| compound | space group | system | theory | remark | result |
|---|---|---|---|---|---|
| SiFCH3(ads) → SiCH3(ads) + F(ads) on CoSi(100) with mixed Co/Si termination | - | - | harmonic transition-state theory on rev-vdW-DF2 | this method missed its lab check on barriers | log10 k_f(200 °C) in s⁻¹ 6.6; log10 k_f(300 °C) in s⁻¹ 7.5; log10 k_f(400 °C) in s⁻¹ 8.1; lg(k_rev/s⁻¹) at 300 °C, site-normalised, unit coverages 10.5 |
| a-Al2O3 with 7.2 F/nm² | - | reaction HfCl4 → HfCl3* + Cl*, 1.11 nm² cell, gas at 10 Pa | transition-state theory on optB88-vdW//r2SCAN+rVV10 | r2SCAN+rVV10 missed its lab check on sticking probabilities; an unconfirmed saddle; includes a rearrangement of the surface; one patch of a glass that a learned potential made; the slab has a lower form; with estimated vibrations | Arrhenius E_a of the reaction from the adsorbed state at 250 °C 0.25 eV; log10 of the rate constant from the adsorbed state in s⁻¹ at 250 °C 10.6; lg(r_f / s⁻¹) per site, reverse reaction excluded, T = 250 °C 4.1 |
| CH3C(CH2)CH2(ads) on Mo3Si(110) with Si termination | - | - | optB88-vdW//rev-vdW-DF2 | the same calculation in rev-vdW-DF2 missed its lab check | formation energy with CH4(g) and H2(g) as reference states 2.73 eV |
| the gas-phase reaction PH2(OtBu) → PH2(OH) + Me2C=CH2 | - | - | r2SCAN-D4//PBE0-D3(BJ) | not checked against measurements | heat of reaction at 298 K (ΔH, negative if exothermic) 69.2 kJ/mol |
| dissociation of adsorbed CHNH into adsorbed CNH and H on Ru(0001) | - | - | harmonic transition-state theory on rev-vdW-DF2 | this method missed its lab check on barriers | log10 k_f(200 °C) in s⁻¹ 6.9; log10 k_f(300 °C) in s⁻¹ 8.1; log10 k_f(400 °C) in s⁻¹ 8.9; lg(k_rev/s⁻¹) at 300 °C, site-normalised, unit coverages 6.8 |
| 2-atom Ni cluster on single-layer hexagonal BN | - | lowest form found, unreacted with the surface | r2SCAN+rVV10 | this method missed its lab check | −E_form per atom of the adsorbed cluster, relative to isolated adatoms (positive = stable) 1.02 eV; energy to remove one atom from the cluster as an isolated adatom 2.03 eV; energy per atom above the bulk-metal reference 3.18 eV; per-atom atomization energy of the supported cluster, to free atoms and the bare surface 1.67 eV |
| H atom loss from gaseous SnH2F2 to form SnHF2 | - | - | ωB97M-V//ωB97X-D3(BJ) | not checked against measurements | ΔE_diss(0 K) 3.08 eV |
| the reaction Si2H6* → SiH3SiH2* + H* on Mo(110) precovered with 4.5 N(CH3)2 per nm² | - | 1.12 nm² cell | harmonic transition-state theory on optB88-vdW//rev-vdW-DF2 | the same calculation in rev-vdW-DF2 missed its lab check on clean surfaces' barriers; the saddle is mainly another motion than the bond's breaking | base-10 logarithm of the reaction probability per incident gas molecule at 300 °C, if not blocked by the layer -8.9 |
| gas-phase reaction RuCpCl(CO)2 → RuCpCl(CO) + CO | - | - | a collision-limit estimate on ωB97M-V//PBE0-D3(BJ) | not checked against measurements | log10 of an upper bound on the high-pressure rate constant in s⁻¹ at 200 °C 2.4; log10 of an upper bound on the high-pressure rate constant in s⁻¹ at 300 °C 5.1; log10 of an upper bound on the high-pressure rate constant in s⁻¹ at 400 °C 7.0 |
| beta-Ga2O3 | C2/m | Al on Ga's site next to interstitial H, charge +1, on the Ga site with 6 O at 1.94 to 2.08 Å, atom: Al with 6 O at 1.87 to 1.98 Å, part of the defect | r2SCAN ΔSCF | such values missed their lab check, which had only other elements | Al 2p BE shift referenced to the aluminum-on-gallium defect with charge 0 0.36 eV; Al 2p BE shift due to initial-state effects, relative to the Al-on-Ga defect at q = 0 0.36 eV; final-state contribution to the Al 2p core-level shift relative to Al on the Ga site in charge state 0 0.00 eV |
| amorphous HfO2 with 6.7 OH per 100 Å² of surface | - | reaction [C4H10N]* + HfCp(NMe2)3 → NMe2* + [C4H10N]Hf(C5H5)(NMe2)2 (HfCp(NMe2)3 = (cyclopentadienyl)tris(dimethylamido)hafnium) at a full inhibitor layer of butylamine (bound by BuNH2 + OH* → C4H10N* + H2O; 4.2 per nm²), less one molecule per cell,, 1.19 nm² cell, gas at 10 Pa | transition-state theory on ωB97M-V//r2SCAN+rVV10 | not checked against measurements; from a constrained structure, not a true saddle; one patch of a glass that a learned potential made; the constraint may raise the top; with estimated vibrations | Arrhenius E_a of the reaction from the adsorbed state at 250 °C 1.01 eV; log10 of the rate constant from the adsorbed state in s⁻¹ at 250 °C -1.7; log10 of the reactive sticking probability at 250 °C -12.8 |
| amorphous ternary oxide containing indium and gallium in a mole ratio of 3 to 1 | - | In atom (bonded to 5 O; to 6 O without the defect; 2.45 Å from the defect) at an O vacancy (charge 0; the missing O was bonded to 3 In and 1 Ga; nearest metals Ga at 1.6 Å, In at 1.9 Å, In at 2.4 Å, In at 2.5 Å and In at 3.7 Å) | HSE06 on r2SCAN geometries | such values missed their lab check, which had only other elements; a learned potential made the glass | QCC C_Q for In-115 312 MHz |
| clean TiN (100) facet | - | reaction HfCp(NMe2)3 → Hf(C5H5)(NMe2)2* + NMe2* (HfCp(NMe2)3 = (cyclopentadienyl)tris(dimethylamido)hafnium), 1.16 nm² cell | rev-vdW-DF2//r2SCAN+rVV10 | r2SCAN+rVV10 missed its lab check on barriers; a higher saddle may lie on the way; crowded by its periodic images | barrier height measured from the adsorbed state 0.88 eV; apparent activation energy relative to the separated reactants -0.77 eV |
| gaseous RuBr2(CO)3 | - | name: dibromotricarbonylruthenium | r2SCAN-D4//ωB97X-D3(BJ) | not checked against measurements | ionisation energy (vertical) 9.04 eV; adiabatic ionisation energy 8.90 eV; EA (vertical) 2.39 eV; EA_adiab 2.93 eV; vertical detachment energy (VDE) of the anion 3.17 eV |
| Si(NH2)3-OSiH3 + OH⁻ reaction in water (Si–O cleavage, silicon oxynitride cluster model) | - | 3 further explicit waters, etchant at 1 mol/L, associative path | DLPNO-CCSD(T)/CBS//B3LYP-D4 plus ωB97M-V/SMD solvation | this method missed its lab check | Gibbs free energy barrier at 25 °C (largest rise from the reactants or any preceding minimum) 72.2 kJ/mol; log10(k_Eyring/s⁻¹) per bond at 25 °C with 1 mol/L etchant 0.2 |
| polar Pca2₁ phase of Hf0.5Zr0.5O2 with 3.12 cat.% Ca and compensating vacancies on 1.56% of O sites | - | (111) film at +2% biaxial strain, one quasi-random Zr16Hf15CaO63 cell, uniform polarization reversal with oxygen crossing the cation planes, through Pbcm | r2SCAN+rVV10 | - | anion switching displacement relative to the cations (mean) 0.753 Å; effective anion charge averaged over the switching path -2.02 e |